Calculated properties

formula & system & functional & remark & result \\
\hline
surface reaction HCOOH_ads → HCOO_ads + H_ads on Ir(111) with 3.9 × 10¹⁴ cm⁻² of preadsorbed CO & 1.03 nm² cell & harmonic transition-state theory on r2SCAN+rVV10//rev-vdW-DF2 & the same calculation in rev-vdW-DF2 missed its lab check on clean surfaces' barriers & base-10 logarithm of the forward reaction rate constant in s⁻¹ at 200 °C 9.3; base-10 logarithm of the forward reaction rate constant in s⁻¹ at 300 °C 10.0; base-10 logarithm of the forward reaction rate constant in s⁻¹ at 400 °C 10.5; base-10 logarithm of the per-site reverse rate constant in s⁻¹ at 300 °C and unit coverages 4.7 \\
the reaction Rh(acac)(cod)* + O* → Rh(cod)* + CH3C(O)2CHC(CH3)O* on Rh(111) precovered with 5.1 O per nm² & 1.57 nm² cell, acac: acetylacetonate, cod: 1,5-cyclooctadiene & harmonic transition-state theory on rev-vdW-DF2 & this method missed its lab check on clean surfaces' barriers; the barrier may be far too high, as the path may not begin at the reactant's lowest pose; the barrier may be too low, as DFT didn't follow the whole path; DFT didn't follow the whole path; may be too fast, as any rise to the separated fragments isn't counted & log10(k_f/s⁻¹) at 200 °C, per site at unit coverages -4.2; log10(k_f/s⁻¹) at 300 °C, per site at unit coverages -1.2; log10(k_f/s⁻¹) at 400 °C, per site at unit coverages 0.9 \\
the reaction HCOOH* → CHOH* + O* on Ru(0001) precovered with 5.9 CH3 per nm² & 1.02 nm² cell & harmonic transition-state theory on RPBE//rev-vdW-DF2 & - & base-10 logarithm of the forward reaction rate constant in s⁻¹ at 200 °C -0.6; base-10 logarithm of the forward reaction rate constant in s⁻¹ at 300 °C 1.6; base-10 logarithm of the forward reaction rate constant in s⁻¹ at 400 °C 3.2 \\
reaction Mo(C6H6)2* + O* → Mo(cyclo[CCHCHCHCHCH])(C6H6)* + OH* on Mo(321) precovered with 10.8 O per nm² & 1.67 nm² cell & harmonic transition-state theory on optB88-vdW//rev-vdW-DF2 & the same calculation in rev-vdW-DF2 missed its lab check on clean surfaces' barriers; includes a transfer of charge that depends on the cell, and is probably overstated; an adsorbed state may be short-lived; it may split as it lands; the barrier may be too high, as the path starts above the reactants' lowest state; may be too fast, as any rise to the separated fragments isn't counted & log10(k_f/s⁻¹) at 200 °C, per site at unit coverages -14.5; log10(k_f/s⁻¹) at 300 °C, per site at unit coverages -9.9; log10(k_f/s⁻¹) at 400 °C, per site at unit coverages -6.6 \\